Computed values

[r2SCAN] clean Si(100)-p(2×2) with buckled dimers, one impact of a neutral 25 eV Cl atom, normal incidence, aimed 0.1 Å from the topmost Si atom, impact parameters 0.10 Å to top-layer Si and 1.82 Å to Si lying 1.4 Å below the top, slab temperature 0 K, at maximum force on the projectile (remark: not checked against measurements; one trajectory, not a mean): potential energy relative to the slab at rest and the projectile at infinity = 9.44 eV
[RPBE on r2SCAN geometries] bare Pt(111), one impact of a neutral 6.8 eV Xe atom, incident at 45° from the normal, on a line that passes 0.88 Å from Pt at the top and 1.29 Å from Pt at the top, slab at 0 K, at the moment of the greatest force on the projectile (remark: not checked against measurements; one trajectory, not a mean): potential energy relative to the slab at rest and the projectile at infinity = 4.18 eV